Computed values

[HSE06] Ag2CdSiSe3Te (Cm, monoclinic): computed minimum direct energy gap = 1.276 eV, hole effective mass (harmonic mean over directions) = 0.820 m0
[HSE06] Hg2BiSbO6 (R-3, rhombohedral): computed minimum direct energy gap = 3.050 eV, median ħω of optical transitions = 7.117 eV
[HSE06+D3] C6H2B2Cl2Se4 (P-1, triclinic), 2 GPa: computed minimum direct energy gap = 3.781 eV
[HSE06] Ti2PtNiSi2 (R3m, rhombohedral): computed minimum direct energy gap = 1.773 eV
[DSH] InGaZnO4 (R3m, rhombohedral), +3% equibiaxial strain in (11-20), other strain components zero: computed minimum direct energy gap = 3.599 eV [lab value: unstrained InGaZnO4 (R-3m): band gap = 3.5 eV (single crystal)]
[HSE06] Ag2PbSiO4 (I-4, tetragonal): computed minimum direct energy gap = 2.727 eV
[HSE06+D3] BF2 (P21/c, monoclinic), 1 GPa: computed minimum direct energy gap = 6.886 eV
[HSE06] MgGa2Te4 (Ama2, orthorhombic): computed minimum direct energy gap = 0.980 eV
[HSE06@PBE] MgCdZn2O4 (Pm, monoclinic): computed minimum direct energy gap = 2.418 eV
[HSE06] PbCd2Te3 (P3m1, trigonal): computed minimum direct energy gap = 1.637 eV
[HSE06] NbV3O10 (P1, triclinic): computed minimum direct energy gap = 3.477 eV
[RS-DDH] C8H6N2O2Se4 (P-1, triclinic): computed minimum direct energy gap = 1.573 eV
[HSE06@PBE] SnGeSi4N8 (Pm), +1% uniaxial strain along [100], other dimensions held: computed minimum direct energy gap = 4.268 eV
[HSE06+D3(BJ)] Sr3Bi2Se6 (R-3m), +2.4% uniaxial strain along [1-100]: computed minimum direct energy gap = 1.176 eV
[PBEsol] CaZnOTe (P63mc, hexagonal): computed minimum direct energy gap = 1.556 eV
[evGW0@r2SCAN] In7GaSe4S4 (P3m1, trigonal), ε_biax = +3% in the (0001) plane: computed minimum direct energy gap = 0.964 eV
[BEEF-vdW] BaNiO3 (P63mc, hexagonal), ε_biax = +1.5% in the (0001) plane: computed minimum direct energy gap = 1.335 eV
[PBEsol+D3] ordered chalcopyrite ZnSnP2, +3% equibiaxial strain in (110), other strain components zero: computed minimum direct energy gap = 0.536 eV [lab value: unstrained ZnSnP2 (I-42d): band gap = 1.45 eV (298 K)]
[HSE06] chalcopyrite CdGeP2: computed minimum direct energy gap = 1.706 eV [lab value: band gap = 1.8 eV (0 K)]
[HSE06] In6GaN7 (R3), -1.2% uniaxial strain along [1-100]: computed minimum direct energy gap = 0.717 eV
[PBEsol] ferruccite (NaBF4) (Cmcm), +2.4% uniaxial strain along [001], other dimensions held: computed minimum direct energy gap = 8.142 eV
[PBEsol0] Sr2ScAuO6 (Fm-3m), at 6 GPa: computed minimum direct energy gap = 4.114 eV
[HISS] La3NbO7 (Pnma): computed minimum direct energy gap = 5.176 eV, hole effective mass (harmonic mean over directions) = 2.268 m0
[GW (G₀W₀@PBE)] ordered Hf0.75Zr0.25O2 (P-4m2, tetragonal), ε_biax = -3% in the (110) plane: computed minimum direct energy gap = 5.771 eV